Computed values

[DFT (PBEsol)] MgZn3S3Se (P3m1): average volume per atom = 20.8 Å³/atom
[PET-MAD-S 1.6 (machine-learned potential)] SrPtZn (P4/nmm), (100) surface, 8.7 Å film: γ_surf = 0.91 J m-2